Calculated properties

## O vacancy with added 2 F near the interface of amorphous SiO2 on amorphous InGaZnO4 (model 2), 3.2 angstroms inside the InGaZnO4 (amorphous) from interface 1
r2SCAN meta-GGA results
remark: one site in one model; a nearby site is lower; a lower state of another sort isn't counted; a lower structure may be missing; includes a wider rearrangement of the stack; not checked against measurements
binding energy, positive = bound, referenced to 2 separate F interstitial atoms 7.0 Å into the amorphous InGaZnO4, at EF = EV(a-InGaZnO4): 3.43 eV